Calculated properties

periclase (MgO), V<sub>O</sub>-Ti<sub>Mg</sub>, charge -1, spin 3/2, about C4v symmetry, nucleus: Mg with 5 O at 2.12 to 2.13 Å, 3.92 Å from the atom with the most spin
functional: HSE06 hybrid DFT
remark: the isotropic part lacks core polarization
isotropic ²⁵Mg hyperfine coupling a: 5.35 MHz
axial ²⁵Mg hyperfine coupling b (A∥ = a + 2b): 0.17 MHz

bixbyite In2O3 (Ia-3), Mg on In's site next to Mg on In's site, charge -1, spin 1/2, on the In site with 6 O at a mean 2.18 Å and the In site with 6 O at a mean 2.19 Å, about C1 symmetry, nucleus: Mg with 6 O at 2.10 to 2.18 Å, part of the defect, 2.1 Å from the atom with the most spin
functional: DD-PBE0 on HSE06 geometries
remark: this charge is never the stable one; the isotropic part lacks core polarization
isotropic ²⁵Mg hyperfine coupling a: 3.41 MHz
axial ²⁵Mg hyperfine coupling b (A∥ = a + 2b): -0.25 MHz

hexagonal BN, O<sub>N</sub>-Mg<sub>B</sub>, at the measured lattice, charge -1, spin 1/2, about Cs symmetry, nucleus: Mg with 3 N at 1.92 to 2.29 Å and 1 O at 2.01 Å, part of the defect, 2.39 Å from the atom with the most spin
functional: HSE06 hybrid DFT
remark: the isotropic part lacks core polarization
isotropic ²⁵Mg hyperfine coupling a: -49.9 MHz
axial ²⁵Mg hyperfine coupling b (A∥ = a + 2b): -3.99 MHz

wurtzite AlN, V<sub>Al</sub>-Mg<sub>Al</sub>, charge -1, spin 3/2, about Cs symmetry, nucleus: Mg with 4 N at 2.00 to 2.03 Å, part of the defect, 2.02 Å from the atom with the most spin
functional: r2SCAN on HSE06 geometries
remark: the isotropic part lacks core polarization
isotropic ²⁵Mg hyperfine coupling a: 1.02 MHz
axial ²⁵Mg hyperfine coupling b (A∥ = a + 2b): -0.14 MHz

alpha-Al<sub>2</sub>O<sub>3</sub> (R-3c, #167), Mg<sub>Al</sub>-F<sub>O</sub>, charge -1, spin 1/2, about C1 symmetry, nucleus: Mg with 1 F at 1.94 Å and 5 O at 1.95 to 2.16 Å, part of the defect, 3.49 Å from the atom with the most spin
functional: HSE06 hybrid DFT
remark: this charge is never the stable one; the isotropic part lacks core polarization
isotropic ²⁵Mg hyperfine coupling a: -11.3 MHz
axial ²⁵Mg hyperfine coupling b (A∥ = a + 2b): -0.84 MHz

cubic InP (F-43m, #216), V<sub>P</sub>-Mg<sub>In</sub>, charge +1, spin 1/2, about C3v symmetry, nucleus: Mg with 3 P at 2.46 Å, part of the defect, 4.65 Å from the atom with the most spin
functional: HSE06 hybrid DFT
remark: this charge is never the stable one; the isotropic part lacks core polarization
isotropic ²⁵Mg hyperfine coupling a: 0.15 MHz
axial ²⁵Mg hyperfine coupling b (A∥ = a + 2b): -0.30 MHz